DFT results

At the binary-encounter-Bethe (BEB) theory on Hartree-Fock orbitals with an ωB97M-V threshold level, gaseous Al(iBu) (name: isobutylaluminium) (remark: not checked against measurements) shows a maximum total electron ionization cross section σ_max of 14.7 Å² and an incident electron energy at maximum ionization cross section of 64 eV.